a (100)-oriented ScTaCo2Bi2 surface (Pmn21, no. 31) (8.6 Å slab) was studied in MACE-MPA-0 (machine-learned potential), where its specific surface energy equals 1.24 J m-2.

P replacing S (site 1 of 2) in Cd7S4Se3 (R3, no. 146) (1/8 substitution) was studied in DFT (PBEsol) (remark: doubtful), where its cell spin magnetic moment equals 0.159 μ_B and its largest local magnetic moment (spin contribution) equals 0.028 μ_B.